Calculated properties

RuO₂(ads) → RuO(ads) + O(ads) on the Ru(101̄5) surface by rev-vdW-DF2 -> Ru-O distance in the transition state (breaking bond) 2.39 Å, magnitude of the transition state's imaginary frequency (rigid slab) 185 cm-1, net Bader charge on the adsorbate in the transition state -1.31 e, zero-point correction to the forward barrier -0.02 eV